Crystal, Symmetry, System, Method, Result
Sn2GeS3, -, two-dimensional (2D) nanosheet, DFT-PBEsol, average nearest-neighbor distance 2.482 angstrom; distance between the outermost atomic planes 2.949 angstrom; cell parameter a 5.679 angstrom; b-axis lattice constant 8.877 angstrom; average distance from Ge to its 3 nearest neighbors 2.469 angstrom; average distance from Sn to its 3 nearest neighbors 2.680 angstrom
Ba2GaSnAs (barium gallium tin arsenide), P2_1/m, "(0 1 0) surface plane, film 4.6 angstroms in thickness", DFT (r2SCAN), average nearest-neighbor distance 2.684 angstrom; slab thickness between the outermost nuclei 2.540 angstrom; separation of the closest pair of atoms 2.299 angstrom
Ga5As4Sb (1 0 0) surface, I-4, film 18.2 angstroms in thickness, DFT (r2SCAN), average nearest-neighbor distance 2.480 angstrom; slab thickness between the outermost nuclei 17.28 angstrom; separation of the closest pair of atoms 2.416 angstrom
Sr2ZnO2I2, I4/mmm, "sheet, 1 layer", HSE06+D3, average nearest-neighbor distance 2.571 angstrom; distance between the outermost atomic planes 6.593 angstrom; cell parameter a 4.118 angstrom